First-principles data

three-N-backbonded Ga dangling bond plus SH near the interface between SiO2 and the polar faces of GaN, interface 1 (SiO2 on Ga-polar GaN(0001)), 0.6 Å into the GaN
functional: hybrid DFT (HSE06)
remark: one site in one model; the passivant also bonds to other atoms; its depth differs with its charge; this method missed its lab check
Fermi-contact term A_iso for S-33, atom of highest spin density, q = +1: 15.4 MHz

near-interface C dangling bond (three C–Si back bonds) in polar-face 4H-SiC/SiO2 after S addition, 1.0 Å deep in 4H-SiC, interface 2, C-face (000-1) 4H-SiC/SiO2
functional: hybrid DFT (HSE06)
remark: one site in one model; this method missed its lab check
Fermi-contact term A_iso for S-33, atom of highest spin density, q = +1: 17.7 MHz